Simulation summary

* methylated a-SiO2 (SiOCH model) with 2.8 Si-CH3 and 1.4 OH per nm², reaction [C4H11NSi]H* + RuO4 → [C4H11NSi]ORuO2(OH)* at a full inhibitor layer of bis(dimethylamino)dimethylsilane (bound by SiMe2(NMe2)2 + H* → SiC4H12N* + C2H7N; 0.7 per nm²), at a gas pressure of 10 Pa, in a 1.45 nm² simulation cell: transition-state theory on rev-vdW-DF2//r²SCAN+rVV10 (remark: not checked against measurements; one patch of a glass that a learned potential made; the product can fall back, so it assumes a further step that takes 1 s; the slab may have a lower form; with estimated vibrations) log10 of the site-normalized net reaction rate in s⁻¹ at 150 °C, with competing channels neglected 0.0, log10 of the site-normalized net reaction rate in s⁻¹ at 250 °C, with competing channels neglected -2.5, log10 of the site-normalized net reaction rate in s⁻¹ at 350 °C, with competing channels neglected -4.1
* clean tungsten (110) surface, reaction HfCp(OMe)3 → Hf(OMe)3* + C5H5* (HfCp(OMe)3 = (cyclopentadienyl)trimethoxohafnium), at a gas pressure of 10 Pa, in a 1.13 nm² simulation cell: transition-state theory on rev-vdW-DF2//r²SCAN+rVV10 (remark: this method missed its lab check on sticking probabilities; the product can fall back, so it assumes a further step that takes 1 s; with estimated vibrations) log10 of the site-normalized net reaction rate in s⁻¹ at 150 °C, with competing channels neglected -2.1, log10 of the site-normalized net reaction rate in s⁻¹ at 250 °C, with competing channels neglected 0.8, log10 of the site-normalized net reaction rate in s⁻¹ at 350 °C, with competing channels neglected 2.3, log10 of the site-normalized net reaction rate in s⁻¹ at 450 °C, with competing channels neglected 2.2